Calculated properties

Calculations on Ga2Cu3Mn3 (R3m) with r²SCAN yield a maximum atomic magnetic moment μ_max of 3.79 μ_B, a volume magnetization μ_0M of 0.44 T, an absolute DOS spin polarization at E_F of 1 % and a FM stabilisation energy against the most favourable competing order of -160 meV per magnetic atom. With the study of adsorption in HSE06+D4 (starting from r2SCAN's structures), we obtain for the (100) facet of tetragonal SnSrO3 (I4/mcm) an OH adsorption energy (HSE06+D4) of 0.92 eV.